{"compound": "ordered Hf0.5Zr0.5GeSiN4", "space_group": "Pm, no. 6", "method": "DFT-PBEsol", "mh* (harmonic average over directions) [m_e]": 1.496}
{"compound": "NiAs-type palladium antimonide", "system": "(11-20) face, 12.3 Å film", "method": "DFT-PBE", "specific surface energy [J m-2]": 0.7}
{"compound": "Ti3CN2", "space_group": "P-3m1, no. 164", "method": "SevenNet-l3i5 (machine-learned potential)", "formation energy from the elements [eV/atom]": -1.5}
{"compound": "WGeSi", "space_group": "Fmm2, no. 42", "method": "DFT (LDA)", "DOS within ~0.2 eV of EF [states/eV per atom]": 0.183}
{"compound": "strontium digermanide", "system": "(11-20) surface slab, about 8 Å thick, with La for the outermost Sr", "method": "DFT-PBE", "mean NN distance [Å]": 2.777, "vertical distance between the top and bottom atoms [Å]": 6.671, "distance from a substituted site to the nearest host atom in the film [Å]": 3.168}
{"compound": "LiInO2", "space_group": "R-3m", "method": "DFT (LDA)", "CBM effective mass [m_e]": 0.33}
{"compound": "cubic BaCl2", "space_group": "Fm-3m", "system": "(111) surface, 12.5 Å film", "method": "DFT-PBEsol", "CBM depth below vacuum [eV]": 1.7}
{"compound": "Ta8N5", "space_group": "P4/mmm", "method": "AM05", "DOS within ~0.4 eV of EF [states/eV per atom]": 0.515}
{"compound": "Ta3MoCo2", "space_group": "Fmm2, no. 42", "system": "(1 1 0) face, 4.3 Å film", "method": "MACE-MPA-0 (machine-learned potential)", "specific surface energy [J m-2]": 2.5}
{"compound": "2H-MoTe2", "space_group": "P63/mmc", "system": "sheet, 1 layer", "method": "rev-vdW-DF2", "formation energy from the elements [eV/atom]": -0.1}
{"compound": "CaSiGe", "space_group": "R3m, no. 160", "system": "substitutional Sb on the Ge site, 25% Sb", "method": "LDA (VWN)", "DOS within ~0.4 eV of EF [states/eV per atom]": 0.348}
{"compound": "ScHf5", "space_group": "P-62m, no. 189", "system": "(10-10) face, 14.3 Å film", "method": "DFT-PBEsol", "mean NN distance [Å]": 3.030, "slab thickness d between the centres of the outermost atoms [Å]": 12.40, "smallest interatomic separation [Å]": 2.981}
{"compound": "ScGaAlN3", "space_group": "I4mm, no. 107", "system": "(1 1 0) face, 6.5 Å film", "method": "DFT (LDA)", "remark": "doubtful: it includes the strain energy of another functional's geometry", "specific surface energy [J m-2]": 1.2}
{"compound": "HfZr2S6", "system": "neutral Zr-site vacancy in a sheet, 27-atom cell", "method": "DFT-PBEsol", "remark": "doubtful", "ionisation energy [eV]": 6.5}
{"compound": "Li2Ga2Te3Se", "space_group": "Fmm2", "method": "DFT-PBEsol", "ρ_calc [g cm⁻³]": 4.657, "mean NN distance [Å]": 2.534, "lattice constant a [Å]": 8.222, "lattice constant b [Å]": 8.398, "c-axis lattice parameter [Å]": 12.71, "mean interatomic distance between selenium and its 4 nearest neighbouring atoms [Å]": 2.479}
{"compound": "ordered Mg0.4Zn0.6S0.8Se0.2", "space_group": "Cm, no. 8", "system": "neutral Se antisite on the S site (site 2 of 4), 30-atom cell", "method": "DFT-PBEsol", "average outward movement of the atoms coordinating the defect site [Å]": 0.092, "largest atomic shift in the host crystal [Å]": 0.122}